Simulation summary

compound, symmetry, functional, remark, result
Zn3CdS3Se, Pm, PET-MAD-S 1.6 (machine-learned potential), -, Voigt–Reuss–Hill shear modulus 26.32 GPa; Young's modulus (Voigt–Reuss–Hill average) 69.83 GPa; Poisson's ratio (Voigt–Reuss–Hill average) 0.326; longitudinal acoustic velocity (polycrystalline average) 4.700 km/s; shear sound speed (polycrystalline) 2.387 km/s; θ_D from the mean sound velocity 285.4 K
HfTaSi, Ima2, PET-OMAD-S (machine-learned potential), -, volume per atom 16.9 Å3/atom
Cu2GePAs, P4mm, PBE, -, ΔH_f 0.14 eV atom⁻¹
SrPCl, I4mm, optB88-vdW, without LO-TO splitting, highest phonon wavenumber at q = 0 (without LO–TO splitting) 300 1/cm